Computed values

- spinel zinc indate (Fd-3m): DFT (LDA) calculated band gap 1.0 eV
- monoclinic Ti3NiSi4 (Pm): DFT (LDA) density of states within about 0.4 eV of the Fermi level 0.583 states/eV per atom
- alpha-quartz silica (P3_221), (0001) face, 10.9 Å film: HSE06@PBE calculated band gap 5.7 eV [observed: bulk SiO2 (quartz, P3121): band gap 9.0 eV (approximate)]
- monoclinic NiCu5 (C2/m): DFT-PBE formation energy 0.0 eV/atom
- trigonal CoRhAl (P3m1): AM05 magnetic moment 0.3 μB/atom
- CsRbPt3S4 (Fmm2), (110) surface, 11.0 Å film: DFT-PBEsol work function 4.1 eV
- orthorhombic MoPtNi (Imm2): DFT-PBEsol density of states within about 0.2 eV of the Fermi level 0.667 states/eV per atom, mean Fermi velocity 4.234 10⁵ m/s
- monoclinic TaSnS2Se2 (Pm), substitutional phosphorus impurity at the sulfur site (next to 2 Sn and 1 Ta), 1 in 8: PBE+D3(BJ) density of states within about 0.4 eV of the Fermi level 0.301 states/eV per atom
- HfZrC2 (R-3m): DFT-PBE density of states within about 0.4 eV of the Fermi level 0.153 states/eV per atom
- wurtzite magnesium telluride, neutral copper in an interstitial position, under -0.75% of biaxial strain in the (0001) plane, 36-atom cell, Mg-rich: DFT-PBE formation energy 2.2 eV
- orthorhombic HfZr2TiO8 (C222), substitutional vanadium impurity at the zirconium site, 16.7% V: DFT-PBEsol calculated widest gap near the Fermi level 2.231 eV, calculated gap between filled and empty levels 0.274 eV
- CuPt-ordered InGaP2 (R3m), (11-20) face, 8.1 Å film: DFT-PBEsol calculated smallest direct gap 1.535 eV [observed: bulk InGaP2 (R3m): band gap 1.8 eV (spontaneously ordered sample, approximate value)]
- trigonal HfSn2S4Se2 (P3m1), neutral selenium vacancy (next to 3 Hf), 36-atom cell, from the pure elements: PBE+D3(BJ) (remark: doubtful) formation energy 3.7 eV
- YCI, neutral iodine vacancy in a sheet, 24-atom cell: DFT-r2SCAN height between the outermost atoms 6.993 Å, mean outward shift of the defect site's first shell of neighbours 0.125 Å, largest shift of a host atom 0.131 Å
- orthorhombic ZrTiSi2 (Pmn2_1): PET-OMAD-S (machine-learned potential) (remark: without LO-TO splitting) highest zone-center phonon 427 cm-1
- cubic Sc4MgZnS8 (F-43m), neutral zinc-on-scandium antisite defect, 28-atom cell, from the pure elements: DFT-PBEsol (remark: doubtful) formation energy 5.0 eV
- GeCrTe3, substitutional gallium impurity at the chromium site in a sheet, 1 in 6: DFT-PBE electron affinity 4.7 eV
- scheelite-type lead tungstate, (001) face, 12.3 Å film: HSE06@PBE ionization potential 8.2 eV
- Ag2LiCl2Br (P3m1), neutral Li vacancy, 24-atom cell: DFT-PBEsol calculated widest gap near the Fermi level 1.698 eV, calculated gap between filled and empty levels 0.000 eV
- α-Ti (P63/mmc), Zr substituting for Ti, 1 in 36: PBE+rVV10L (remark: doubtful: it includes the strain energy of another functional's geometry) substitution energy 0.2 eV
- SrCaTi2O6 (P4/mmm): DFT-PBE volume 12 Å³/atom
- tetragonal tungsten disilicide: DFT (LDA) density of states within about 0.4 eV of the Fermi level 0.142 states/eV per atom
- orthorhombic tin antimonide (Pmna), (100) face, 6.0 Å film: DFT-PBEsol (remark: doubtful) density of states within about 0.2 eV of the Fermi level 0.299 states/eV per atom
- rhombohedral Mg6P3BrCl2 (R32): PBE+D3(BJ) electron effective mass 0.28 m_e